Formula & Space group & Case & Method & Computed band gap [eV] \\
\hline
Y2ZrAs3 & I4/mmm & (110) surface plane, 8.4 Å thin film & hybrid DFT (HSE06) & 0.0 \\
Ti3TaIn2 & P-3m1 & (10-10) surface plane, 12.1 Å thin film & DFT (r2SCAN) & 0.0 \\
Ba2ZnSeO6 & Fm-3m & - & DFT-PBEsol & 0.0 \\
Si4C3Ge & Pmn21 & (010) surface, 11.5 Å film & hybrid DFT (HSE06) & 0.0 \\